First-principles data

When Pb₅Te₄Se (space group I4/mmm) is calculated with r2SCAN+rVV10 shifted to the HSE06 gap, the refractive index at long wavelengths is 4.59, the electronic permittivity is 21.1, the refractive index at 589 nm is 7.50, the birefringence at long wavelengths is 0.014, the birefringence at 589 nm is 0.006 and the onset of direct absorption at 1 per μm is 1.14 eV.

We ran r2SCAN+U shifted to the HSE06 gap on Mg₃V₄(PO₄)₆ (space group P1̄) and found that its refractive index at long wavelengths is 1.74, its electronic permittivity is 3.04, its refractive index at 589 nm is 1.77, its birefringence at long wavelengths is 0.040, its birefringence at 589 nm is 0.046 and its Abbe number is 37.

When Sr₃TbRhO₆ (space group R3̄c) is calculated with r2SCAN shifted to the HSE06 gap, the refractive index at long wavelengths is 2.04, the electronic permittivity is 4.14, the refractive index at 589 nm is 2.08, the birefringence at long wavelengths is 0.114, the birefringence at 589 nm is 0.127 and the Abbe number is 30.

We ran r2SCAN shifted to the HSE06 gap + SOC on BaAuNpO6 (space group C2) and found that its refractive index at long wavelengths is 2.12, its electronic permittivity is 4.48, its refractive index at 589 nm is 2.26, its birefringence at long wavelengths is 0.234, its birefringence at 589 nm is 0.280 and its onset of direct absorption at 1 per μm is 2.38 eV.